Computed values

r2SCAN (on a learned potential's structures, which DFT didn't relax again where its forces were small, with any size correction from that potential's own relaxations) gives ThNpO4 (Fd-3m, cubic) (ion: Cu, by: interstitial, directions: 1) an interstitial Cu migration barrier along the lowest-energy path of 2.54 eV.

r2SCAN (on a learned potential's structures, which DFT didn't relax again where its forces were small, with any size correction from that potential's own relaxations) gives Ba2PtO2 (I4/mmm, tetragonal) (ion: Cu, by: interstitial, directions: 1) (remark: here with no correction for the supercell's size) an interstitial Cu migration barrier along the lowest-energy path of 0.47 eV.

r2SCAN (on a learned potential's structures, which DFT didn't relax again where its forces were small, with any size correction from that potential's own relaxations) gives Lu2O2(CO3) (lutetium dioxycarbonate) (C2/c, monoclinic) (ion: Cu, by: interstitial, directions: 1) (remark: here with no correction for the supercell's size) an interstitial Cu migration barrier along the lowest-energy path of 2.18 eV.

r2SCAN (on a learned potential's structures, which DFT didn't relax again where its forces were small, with any size correction from that potential's own relaxations) predicts that Mg6TiO8 (Cmcm, orthorhombic) (ion: Cu, by: interstitial, directions: 1) has an interstitial Cu migration barrier along the lowest-energy path of 4.94 eV.

r2SCAN (on a learned potential's structures, which DFT didn't relax again where its forces were small, with any size correction from that potential's own relaxations) gives Ba2CdSnO5 (Ima2) (ion: Cu, by: interstitial, directions: 1) (remark: here with no correction for the supercell's size) an interstitial Cu migration barrier along the lowest-energy path of 1.09 eV.

r2SCAN+U (on a learned potential's structures, which DFT didn't relax again where its forces were small, with any size correction from that potential's own relaxations) predicts that Ni6Al2O9 (P-31m) (ion: Cu, by: interstitial, directions: 1) has an interstitial Cu migration barrier along the lowest-energy path of 3.99 eV.

r2SCAN+U (on a learned potential's structures, which DFT didn't relax again where its forces were small, with any size correction from that potential's own relaxations) predicts that Ni3Mn3V4O16 (C2221, orthorhombic) has an interstitial Cu migration barrier along the lowest-energy path of 2.28 eV.

r2SCAN (on a learned potential's structures, which DFT didn't relax again where its forces were small, with any size correction from that potential's own relaxations) gives LiNbO3-type magnesium metastannate (ion: Cu, by: interstitial, directions: 1) an interstitial Cu migration barrier along the lowest-energy path of 0.88 eV.

r2SCAN (on a learned potential's structures, which DFT didn't relax again where its forces were small, with any size correction from that potential's own relaxations) gives La2Ti3O9 (P-3c1, trigonal) (ion: Cu, by: interstitial, directions: 1) an interstitial Cu migration barrier along the lowest-energy path of 3.98 eV.

r2SCAN (on a learned potential's structures, which DFT didn't relax again where its forces were small, with any size correction from that potential's own relaxations) predicts that BaBeGeO4 (P63) (ion: Cu, by: interstitial, directions: 1) (remark: here with no correction for the supercell's size) has an interstitial Cu migration barrier along the lowest-energy path of 1.25 eV.

r2SCAN (on a learned potential's structures, which DFT didn't relax again where its forces were small, with any size correction from that potential's own relaxations) gives Si39C41 (P-4) (ion: Cu, by: interstitial, directions: 1) an interstitial Cu migration barrier along the lowest-energy path of 2.54 eV.

r2SCAN+U (on a learned potential's structures, which DFT didn't relax again where its forces were small, with any size correction from that potential's own relaxations) gives MgVO3 (Cmcm, orthorhombic) an interstitial Cu migration barrier along the lowest-energy path of 0.23 eV.

r2SCAN (on a learned potential's structures, which DFT didn't relax again where its forces were small, with any size correction from that potential's own relaxations) gives CeTh3O8 (R-3m, rhombohedral) (remark: here with no correction for the supercell's size) an interstitial Cu migration barrier along the lowest-energy path of 2.41 eV.

r2SCAN+U (on a learned potential's structures, which DFT didn't relax again where its forces were small, with any size correction from that potential's own relaxations) predicts that LaMoO3 (Pnma, orthorhombic) (ion: Cu, by: interstitial, directions: 1) has an interstitial Cu migration barrier along the lowest-energy path of 0.33 eV.

r2SCAN (on a learned potential's structures, which DFT didn't relax again where its forces were small, with any size correction from that potential's own relaxations) gives Si24O48(O2) (R3m, rhombohedral) (remark: here with no correction for the supercell's size) an interstitial Cu migration barrier along the lowest-energy path of 1.83 eV.

r2SCAN (on a learned potential's structures, which DFT didn't relax again where its forces were small, with any size correction from that potential's own relaxations) gives Al3VO6 (R3, rhombohedral) (ion: Cu, by: interstitial, directions: 1) an interstitial Cu migration barrier along the lowest-energy path of 2.32 eV.

r2SCAN (on a learned potential's structures, which DFT didn't relax again where its forces were small, with any size correction from that potential's own relaxations) gives SnSi2O6 (C2/c, monoclinic) an interstitial Cu migration barrier along the lowest-energy path of 0.77 eV.